{"compound": "Li₃ScNi₂", "space_group": "P3m1, #156", "method": "DFT (r2SCAN)", "formation energy [eV/atom]": -0.2}
{"compound": "Li₂BaI₄", "space_group": "I422, #97", "method": "DFT (r2SCAN)", "formation energy [eV/atom]": -1.7}
{"compound": "Ga₃S₄", "space_group": "P1, #1", "method": "r2SCAN+rVV10", "formation energy [eV/atom]": -0.7}
{"compound": "WP₂Se₇", "space_group": "C2, #5", "method": "r2SCAN+rVV10", "formation energy [eV/atom]": -0.2}
{"compound": "NiGaTe2", "space_group": "I4/mmm", "method": "r2SCAN+rVV10", "formation energy [eV/atom]": -0.1}
{"compound": "LuMn₄Si₂", "space_group": "P4₂/mnm, #136", "method": "DFT (r2SCAN)", "formation energy [eV/atom]": -0.5}
{"compound": "MgAl₃O", "space_group": "P4/nmm, #129", "method": "DFT (r2SCAN)", "formation energy [eV/atom]": -1.2}
{"compound": "Mo3Mn", "space_group": "P4/mmm", "method": "DFT (r2SCAN)", "formation energy [eV/atom]": 0.1}